| Formula | System | Method | Remark | Energy of the transition state relative to the gas-phase reactant [eV] |
|---|---|---|---|---|
| the reaction CH3OH* → CH3O* + H* on Mo(110) precovered with 2.3 (Cp) per nm² | 1.75 nm² cell | rev-vdW-DF2 | this method missed its lab check on clean surfaces' barriers; the barrier may be too high, as the path starts above the reactants' lowest state; any barrier to entering the layer is left out | -0.34 |